Computed values

With harmonic transition-state theory on r2SCAN+rVV10//rev-vdW-DF2, we obtain for the reaction Al(C2H5)3* + TiCpCl3* → Al(C2H5)3Cl* + TiCpCl2* on Al-terminated Al3Ti(110) (remark: the same calculation in rev-vdW-DF2 missed its lab check on barriers; may include the slab's own magnetism; no saddle was found on the path; a reactant or product has no intact minimum) a log10 of the site-normalized backward rate constant in s⁻¹ at unit coverages, 300 °C of 2.5.
With harmonic transition-state theory on r2SCAN+rVV10//rev-vdW-DF2, we obtain for the surface reaction between MoF₆* and SiH₃* giving MoF₅* and SiH₃F* on molybdenum (110) (remark: the same calculation in rev-vdW-DF2 missed its lab check on barriers; only an estimate, as no saddle converged) a log10 of the site-normalized backward rate constant in s⁻¹ at unit coverages, 300 °C of -14.9.
Calculations on the reaction MoHCp2* → MoH(Cp)* + (Cp)* on Si-terminated hexagonal MoSi2(10-11) with harmonic transition-state theory on r2SCAN+rVV10//rev-vdW-DF2 (remark: the same calculation in rev-vdW-DF2 missed its lab check on barriers; a stray imaginary mode, so a lower structure may lie near; the surface itself rearranges; no saddle was found on the path) yield a log10 of the site-normalized backward rate constant in s⁻¹ at unit coverages, 300 °C of 5.2.
Calculations on Mo–ligand bond breaking in Mo(N(CH₃)₂)4* to form Mo(N(CH₃)₂)3* and N(CH₃)₂* on the Si-terminated Mo₃Si(110) slab with harmonic transition-state theory on r2SCAN+rVV10//rev-vdW-DF2 (remark: the same calculation in rev-vdW-DF2 missed its lab check on barriers; no saddle was found on the path) yield a log10 of the site-normalized backward rate constant in s⁻¹ at unit coverages, 300 °C of -12.2 and a log10 of the reactive uptake coefficient per gas-surface collision at T = 300 °C of 0.0.
Calculations on the surface reaction BHCl_ads → BCl_ads + H_ads on single-crystal Rh(211) with harmonic transition-state theory on optB88-vdW//rev-vdW-DF2 (remark: the same calculation in rev-vdW-DF2 missed its lab check on barriers) yield a log10 of the site-normalized backward rate constant in s⁻¹ at unit coverages, 300 °C of 8.3.
Calculations on NbF₂(a) + H(a) → NbF(a) + HF(a) on NbSi₂(10-12) (Si-terminated) with harmonic transition-state theory on RPBE//rev-vdW-DF2 (remark: the saddle is only one stage's, and another may be higher; DFT didn't follow the whole path; the saddle is mainly another motion than the bond's breaking) yield a log10 of the site-normalized backward rate constant in s⁻¹ at unit coverages, 300 °C of 8.7.
Calculations on TaCl₅* + AlI₃* -> AlClI₃* + TaCl₄* on Al-terminated Al₃Ta (110) with harmonic transition-state theory on optB88-vdW//rev-vdW-DF2 (remark: the same calculation in rev-vdW-DF2 missed its lab check on barriers; a bond is so stretched that an adsorbate may be little more than its pieces; the program warned about an electronic state; the path may rise further; a much lower path may exist; only an estimate, as no saddle converged; further bonds break past the saddle) yield a log10 of the site-normalized backward rate constant in s⁻¹ at unit coverages, 300 °C of -1.9.
With harmonic transition-state theory on RPBE//rev-vdW-DF2, we obtain for the Si₂H₆* → SiH₃SiH₂* + H* step on the Si-terminated RhSi(011) slab (MnP prototype, axes b < a < c) (remark: an adsorbate has partly split; no saddle, as the path falls straight to the products) a log10 of the site-normalized backward rate constant in s⁻¹ at unit coverages, 300 °C of 3.4.
Calculations on the reaction HCl* + O* → OH* + Cl* on Si-terminated tetragonal WSi2(112) with harmonic transition-state theory on optB88-vdW//rev-vdW-DF2 (remark: the same calculation in rev-vdW-DF2 missed its lab check on barriers; the surface itself rearranges) yield a log10 of the site-normalized backward rate constant in s⁻¹ at unit coverages, 300 °C of -1.3.
Calculations on the elementary step AlHCl₂* → AlCl₂* + H* at the Al/Co-terminated (110) surface of CoAl with harmonic transition-state theory on r2SCAN+rVV10//rev-vdW-DF2 (remark: the same calculation in rev-vdW-DF2 missed its lab check on barriers; the slab's lower magnetic state isn't used) yield a log10 of the site-normalized backward rate constant in s⁻¹ at unit coverages, 300 °C of 10.9 and a log10 of the reactive uptake coefficient per gas-surface collision at T = 300 °C of 0.0.
Calculations on surface decomposition of SiClF₂* to SiClF* + F* on the Si termination of TaSi₂(10-12) with harmonic transition-state theory on r2SCAN+rVV10//rev-vdW-DF2 (remark: the same calculation in rev-vdW-DF2 missed its lab check on barriers; a lower minimum than the products' lies just after the saddle) yield a log10 of the site-normalized backward rate constant in s⁻¹ at unit coverages, 300 °C of 13.1.
Calculations on the reaction Ti(NH3)CpCl2* → Ti(HCl)(NH2)CpCl* on N/Ti-terminated TiN(100) with harmonic transition-state theory on RPBE//rev-vdW-DF2 (remark: close to its periodic image, so may depend on the cell's size; only an estimate, as no saddle converged) yield a log10(k_rev/s⁻¹) at 300 °C of 6.5.
Calculations on the reaction Rh(CH3CH(CH2)CH3)(PF3)2* → Rh(CH3C(CH2)CH3)(PF3)2* + H* on Al/Rh-terminated RhAl(110) with harmonic transition-state theory on rev-vdW-DF2 (remark: this method missed its lab check on barriers; a bond is so stretched that an adsorbate may be little more than its pieces; further bonds break past the saddle) yield a log10 of the site-normalized backward rate constant in s⁻¹ at unit coverages, 300 °C of 5.3.
Calculations on breakdown of Al(CH₃)₃I already adsorbed on copper (111) into Al(CH₃)₂I* and CH₃* with harmonic transition-state theory on rev-vdW-DF2 (remark: this method missed its lab check on barriers) yield a log10 of the site-normalized backward rate constant in s⁻¹ at unit coverages, 300 °C of 3.3.
With harmonic transition-state theory on RPBE//rev-vdW-DF2, we obtain for the elementary step Al(CH₃)₃F* + TiF₃* → Al(CH₃)₂F* + Ti(CH₃)F₃* on the Al-terminated (110) surface of γ-TiAl a log10 of the site-normalized backward rate constant in s⁻¹ at unit coverages, 300 °C of 1.4.
With harmonic transition-state theory on rev-vdW-DF2, we obtain for the surface reaction SiICH₂CHCH₂_ads → CH₂CHCH₂_ads + SiI_ads at the Ni/Si-terminated (111) surface of NiSi (remark: this method missed its lab check on barriers) a log10 of the site-normalized backward rate constant in s⁻¹ at unit coverages, 300 °C of -0.4.
With harmonic transition-state theory on RPBE//rev-vdW-DF2, we obtain for the reaction Al(Me-amd)(CH3)2* → Al(Me-amd)(CH3)* + CH3* on Co(0001) (Me-amd: N,N'-dimethylacetamidinate) (remark: an earlier saddle may be higher; only an estimate, as no saddle converged) a log10 of the site-normalized backward rate constant in s⁻¹ at unit coverages, 300 °C of -0.5 and a log10 of the reactive uptake coefficient per gas-surface collision at T = 300 °C of -21.6.
With harmonic transition-state theory on optB88-vdW//rev-vdW-DF2, we obtain for the reaction Co(iPr-amd)2* → Co(CH3CH(CH2)NC(CH3)NCH(CH3)CH3)(iPr-amd)* + H* on Co/Si-terminated CoSi(100) (iPr-amd: N,N'-diisopropylacetamidinate) (remark: the same calculation in rev-vdW-DF2 missed its lab check on barriers; the barrier may be too low, as DFT didn't follow the whole path) a log10 of the site-normalized backward rate constant in s⁻¹ at unit coverages, 300 °C of 6.8 and a log10 of the reactive uptake coefficient per gas-surface collision at T = 300 °C of 0.0.
With harmonic transition-state theory on RPBE//rev-vdW-DF2, we obtain for the reaction WOF₄* + Zn* → WOF₃* + ZnF* on the W(110) surface (remark: only an estimate, as no saddle converged) a log10 of the site-normalized backward rate constant in s⁻¹ at unit coverages, 300 °C of 7.6.
Calculations on the reaction MoCp2(NH)* → MoCp2* + NH* on Mo/N-terminated β-Mo2N(001) with harmonic transition-state theory on optB88-vdW//rev-vdW-DF2 (remark: the same calculation in rev-vdW-DF2 missed its lab check on barriers; the barrier may be far too high, as the path may not begin at the reactant's lowest pose) yield a log10 of the site-normalized backward rate constant in s⁻¹ at unit coverages, 300 °C of 3.5.
With harmonic transition-state theory on RPBE//rev-vdW-DF2, we obtain for the elementary step AlHCl₂* → AlCl₂* + H* at the Al/Ir-terminated (110) surface of IrAl a log10 of the site-normalized backward rate constant in s⁻¹ at unit coverages, 300 °C of 11.6 and a log10 of the reactive uptake coefficient per gas-surface collision at T = 300 °C of 0.0.
Calculations on the reaction Cu(cyclo[CCHCHCHCH])* → Cu* + cyclo[CCHCHCHCH]* on Al-terminated θ-CuAl2(001) with harmonic transition-state theory on RPBE//rev-vdW-DF2 (remark: the surface itself rearranges; the saddle has no imaginary mode on a rigid slab) yield a log10 of the site-normalized backward rate constant in s⁻¹ at unit coverages, 300 °C of 10.6.
Calculations on Si₃H₈* dissociation into SiH₃SiHSiH₃* and H* on the Si-terminated C49-TiSi₂(021) surface (a < c < b) with harmonic transition-state theory on r2SCAN+rVV10//rev-vdW-DF2 (remark: the same calculation in rev-vdW-DF2 missed its lab check on barriers; further bonds break past the saddle) yield a log10 of the site-normalized backward rate constant in s⁻¹ at unit coverages, 300 °C of 4.9 and a log10 of the reactive uptake coefficient per gas-surface collision at T = 300 °C of 0.0.
With harmonic transition-state theory on RPBE//rev-vdW-DF2, we obtain for the reaction Ru(PhEt)(chd)* → Ru(chd)* + PhEt* on Ru(10-15) (PhEt: ethylbenzene, chd: 1,3-cyclohexadiene) (remark: the barrier may be too low, as DFT didn't follow the whole path) a log10 of the site-normalized backward rate constant in s⁻¹ at unit coverages, 300 °C of 6.0 and a log10 of the reactive uptake coefficient per gas-surface collision at T = 300 °C of 0.0.
Calculations on the surface reaction Al(CH₃)₂Cl_ads → Al(CH₃)₂_ads + Cl_ads on single-crystal Ni(111) with harmonic transition-state theory on optB88-vdW//rev-vdW-DF2 (remark: the same calculation in rev-vdW-DF2 missed its lab check on barriers; the path may not begin at the reactant's pose; it probably has a faster way to split) yield a log10 of the site-normalized backward rate constant in s⁻¹ at unit coverages, 300 °C of 10.8 and a log10 of the reactive uptake coefficient per gas-surface collision at T = 300 °C of 0.0.
With harmonic transition-state theory on r2SCAN+rVV10//rev-vdW-DF2, we obtain for NH₂_ads + O_ads → NH_ads + OH_ads over IrSi(011) with Si termination (cell axes b < a < c) (remark: the same calculation in rev-vdW-DF2 missed its lab check on barriers) a log10 of the site-normalized backward rate constant in s⁻¹ at unit coverages, 300 °C of 11.8.
Calculations on the reaction cyclo[C(CH2CH3)CH2CH2CH2CH]* → cyclo[C(CH2CH3)CH2CH2CHCH]* + H* on Si-terminated NiSi2(111) with harmonic transition-state theory on RPBE//rev-vdW-DF2 yield a log10 of the site-normalized backward rate constant in s⁻¹ at unit coverages, 300 °C of 3.6 and a log10 of the reactive uptake coefficient per gas-surface collision at T = 300 °C of -14.0.